First-principles data

Calculations on gaseous Ir(SiH3) (name: (silyl)iridium) with ωB97M-V//ωB97X-D3(BJ) yield an Ir 6s component of the MO hosting the attached electron after geometry relaxation of the anion of 50 %, an Ir 5d component of the MO hosting the attached electron after geometry relaxation of the anion of 43 % and an RMS radius of the excess-electron orbital in the relaxed anion of 1.7 angstrom.